- WMo2VS8 in P3m1, neutral Va_S (site 6 of 8), 36 atoms per supercell: HSE06+D3(BJ) net spin magnetization integrated over the cell 3.096 μ_B, highest spin magnetic moment among all atomic sites 1.167 μ_B
- Fr4AuCl3 in Cmmm, neutral Fr_i, 32 atoms per supercell: rVV10 (remark: doubtful) net spin magnetization integrated over the cell 0.006 μ_B, highest spin magnetic moment among all atomic sites 0.000 μ_B
- SiO2 in P1, H_O (site 3 of 8), 1 out of 32: DFT-r2SCAN net spin magnetization integrated over the cell 1 μ_B, highest spin magnetic moment among all atomic sites 0.298 μ_B
- Sr2Bi2O5 in P21/m, Ge_Bi (site 2 of 2), 1 out of 8: optPBE-vdW net spin magnetization integrated over the cell 1 μ_B, highest spin magnetic moment among all atomic sites 0.233 μ_B
- tetragonal SrTiO3 in I4/mcm, neutral Sr-on-Ti antisite, 40-atom cell: DFT-r2SCAN net spin magnetization integrated over the cell 2 μ_B, highest spin magnetic moment among all atomic sites 0.467 μ_B
- K2AgSb in Cmcm, Cd_Ag, 1 out of 8: r2SCAN+D4 (remark: doubtful) net spin magnetization integrated over the cell 0.499 μ_B, highest spin magnetic moment among all atomic sites 0.042 μ_B
- Mg4SSe3 in Pmn21, P_S, 1 out of 4: PBEsol+SOC net spin magnetization integrated over the cell 0.995 μ_B, highest spin magnetic moment among all atomic sites 0.277 μ_B, maximum on-site orbital magnetic moment (absolute value) 0.009 μ_B
- In4GaAl3P8 in Cm, neutral In vacancy (site 3 of 3), 32-atom cell: BEEF-vdW (remark: doubtful: the moment doesn't fit the electron count, so bands are partly filled on this k-mesh) net spin magnetization integrated over the cell 0.701 μ_B, highest spin magnetic moment among all atomic sites 0.057 μ_B
- Cu2ZnSnO4 in C2/m, neutral Zn_Sn, 32 atoms per supercell: DFT-PBEsol net spin magnetization integrated over the cell 2 μ_B, highest spin magnetic moment among all atomic sites 0.181 μ_B
- MgZn3Sn2O8 in Imm2, neutral Zn vacancy (6-fold site), 28-atom cell: r2SCAN+D3(BJ) (remark: doubtful) net spin magnetization integrated over the cell 2 μ_B
- Sc3VO6 in R-3, Ti_V (site 2 of 2), 1 out of 4: r2SCAN+rVV10 net spin magnetization integrated over the cell 7 μ_B, highest spin magnetic moment among all atomic sites 2.151 μ_B
- Fr2SiCl6 in Fm-3m, Se_Cl, 1 out of 24: DFT-PBEsol net spin magnetization integrated over the cell 1 μ_B, highest spin magnetic moment among all atomic sites 0.481 μ_B
- Nb3Sb2Te5 in I-43m, Sn substituting for Sb, 1 in 8: vdW-DF2 net spin magnetization integrated over the cell 0.996 μ_B, highest spin magnetic moment among all atomic sites 0.139 μ_B
- SrSbO2Cl in Cmcm, neutral Sb-on-Sr antisite, 30-atom cell: DFT (LDA) net spin magnetization integrated over the cell 0.999 μ_B, highest spin magnetic moment among all atomic sites 0.132 μ_B
- VNCl4 in P-1, Si_N, 1 out of 6: rVV10 net spin magnetization integrated over the cell 3 μ_B
- Mg7ZnO8 in R-3m, In_Mg (site 2 of 4), doped with 14.3% indium: DFT-r2SCAN (remark: doubtful) net spin magnetization integrated over the cell 0.220 μ_B, highest spin magnetic moment among all atomic sites 0.066 μ_B
- In5Ga2As7 in R3m, neutral Vac_As (site 3 of 7), 42 atoms per supercell: DFT (LDA) (remark: doubtful) net spin magnetization integrated over the cell 0.170 μ_B, highest spin magnetic moment among all atomic sites 0.035 μ_B
- SrTeO4 in I41/a, neutral H_i, 24 atoms per supercell: DFT-r2SCAN net spin magnetization integrated over the cell 1 μ_B, highest spin magnetic moment among all atomic sites 0.196 μ_B
- Hf2TiSiO8 in I-4m2, Al_Si, 1 out of 4: MGGAC net spin magnetization integrated over the cell 1.01 μ_B, highest spin magnetic moment among all atomic sites 0.141 μ_B
- BaAl2S4 in P4/nbm, neutral Al interstitial, 28-atom cell: DFT (LDA) net spin magnetization integrated over the cell 0.999 μ_B, highest spin magnetic moment among all atomic sites 0.125 μ_B
- BaSrPBr in R3m, neutral Vac_P, 28 atoms per supercell: DFT-r2SCAN (remark: doubtful) net spin magnetization integrated over the cell 0.059 μ_B, highest spin magnetic moment among all atomic sites 0.001 μ_B
- TiN3Cl3 in P-1, neutral Vac_Cl (site 2 of 3), 28 atoms per supercell: r2SCAN+rVV10 net spin magnetization integrated over the cell 1 μ_B, highest spin magnetic moment among all atomic sites 0.535 μ_B
- Sc3CoAu2 in P4/mmm, Nb_Sc (13-fold site), 1 out of 12: DFT-HSE06 (remark: doubtful) net spin magnetization integrated over the cell 3.301 μ_B
- Li2TlBiCl6 in R-3, neutral Cl vacancy, 30-atom cell: r2SCAN+rVV10 net spin magnetization integrated over the cell 1 μ_B, highest spin magnetic moment among all atomic sites 0.368 μ_B